Computed values

Ta2Se [P4/nmm] by SCAN+rVV10 → near-Fermi-level density of states (DOS, window half-width ≈ 0.2 eV) 0.604 states/eV per atom
Ga3InSb2As2 [R3m] by PBEsol (remark: doubtful) → lattice thermal conductivity κ_L along c at room temperature 10.92 W/mK
Sc2Se3 [P-3m1] by rev-vdW-DF2 → compression modulus 34 GPa
Al4Hg3InZn4 [I4mm] by r²SCAN (remark: doubtful) → near-Fermi-level density of states (DOS, window half-width ≈ 0.4 eV) 0.300 states/eV per atom
W3VC4 [P-6m2] by r²SCAN → E_f -0.22 eV/atom
TaKAs2 [I-42d] by PBEsol → average volume per atom 33.3 Å³/atom
Al2AgLiTe4 [I-42m] by PET-OMat-S (machine-learned potential) → compression modulus 35 GPa
CaSiN2 [I-42d] by PBEsol → CBM effective mass 1.31 mₑ
Al4NPAs2 [P-42m], (001) biaxial strain, ε = +1% by GFN1-xTB (tight binding) → frequency of the lowest Γ-point optical mode (negative values denote imaginary frequencies) 77.61 cm⁻¹
Ca3Sr5N4Se [Cm] by PBEsol → θ_D from the mean sound velocity 252.3 K
Sr3ZnMg3Si2 [P-62m], on the lattice of Sr3ZnAl3Si2 by r²SCAN → near-Fermi-level density of states (DOS, window half-width ≈ 0.2 eV) 0.670 states/eV per atom
AlIrRuHf [F-43m], under uniaxial strain of +1% in the [111] direction by vdW-DF2 → total energy per atom referenced to zero strain 1.124 meV per atom, uniaxial stress (tension positive) 2.265 GPa
BiAgKCl6 [C2] by r²SCAN → cell parameter a 7.201 angstrom, b 11.68 angstrom, c 6.734 angstrom, crystallographic density D_x 3.342 g/cm3, average nearest-neighbour interatomic distance 2.597 angstrom, β (conventional cell) 93.99 °
CuNiRu [P4mm], lattice fixed to that of CoNiCu by HISS → computed E_gap 0.00 eV
WBaF6 [Fm-3m] by r²SCAN → average volume per atom 23.6 Å³/atom
SrGa2 [P63/mmc] by HSE06 → computed E_gap 0.00 eV